Calculated properties

We ran DFT (r2SCAN) on a neutral Ga-on-In antisite in InGaF6 in P-31c (48-atom cell) and found that its average outward displacement of the defect's nearest neighbors is -0.166 Å and its maximum host-atom displacement Δr$_{max}$ is 0.169 Å.
When a (110)-oriented GeSi$_2$ surface in I4$_1$/amd, No. 141 (5.5 Å layer with hydrogen surface passivation) is calculated with HISS (remark: doubtful: the cells may differ in a second way, such as a distortion that only some of them made, so their differences needn't come from the stated change), the electron affinity (EA) is 3.0 eV.
We ran DFT (r2SCAN) on a neutral Sb-on-P antisite defect (Sb$_{P}$) in Sc$_4$C$_2$SbP in P$\bar{6}$m2, No. 187 (32-atom host supercell) and found that its average outward displacement of the defect's nearest neighbors is 0.148 Å and its maximum host-atom displacement Δr$_{max}$ is 0.160 Å.
We ran MS0 on a (100)-oriented LaNbPO surface in P4/nmm, No. 129 (thickness t = 8.0 Å) and found that its workfunction is 3.4 eV.
We ran DFT-PBEsol on a neutral C-on-Si antisite defect (C$_{Si}$) (site 2 of 2) in MoSi$_7$C$_8$ in I$\bar{4}$m2, No. 119 (32-atom supercell, referenced to the pure elements) (remark: doubtful) and found that its energy of formation is 4.1 eV.
We ran HISS on a (100)-oriented Lu$_2$Au$_2$Sn surface in P4$_2$/mnm, No. 136 (thickness t = 11.6 Å) and found that its near-Fermi-level density of states (DOS, window half-width ≈ 0.2 eV) is 0.483 states/eV per atom.
When Al incorporated on the In sublattice (Al$_{In}$) (4-fold site) in SrPt$_2$In$_2$ in P$\bar{1}$, No. 2 (1-in-12 replacement) is calculated with hybrid DFT (HSE06), the near-Fermi-level density of states (DOS, window half-width ≈ 0.4 eV) is 0.398 states/eV per atom.
When a (100)-oriented La$_5$IrGa$_2$ surface in Pbam, No. 55 (thickness t = 7.9 Å) is calculated with hybrid DFT (HSE06), the workfunction is 2.5 eV.
When the (110) surface of CsKAgSb in Ama2 (7.7 Å film) is calculated with HISS, the calculated electronic band gap is 0.0 eV.
We ran hybrid DFT (HSE06) on SrYSe$_2$F in P4/nmm, No. 129 (remark: doubtful: it includes the strain energy of another functional's geometry) and found that its ΔH$_f$ is -2.7 eV atom⁻¹.
When a (001)-oriented Ni$_8$Al surface in I4/mmm, No. 139 (thickness t = 3.5 Å) is calculated with DFT (r2SCAN) (remark: doubtful: it includes the strain energy of another functional's geometry), the surface formation energy is 2.5 J/m^2.
When TaNb5B8 in C2 is calculated with PET-MAD-S 1.6 (machine-learned potential), the K$_0$ is 225 GPa.